DFT results

Q: What does DFT-r2SCAN give for Sb at the Σ9 (221)[1-10] symmetric tilt grain boundary in fcc Cu (one solute atom per 0.77 nm²) (remark: only its sign was checked against measurements)?
A: The Rice-Wang change in the work of separation per solute atom (negative if embrittling) (solute left where the cleavage finds it) is -1.32 eV and the change in the work of separation per area (solute left where the cleavage finds it) is -0.28 J/m².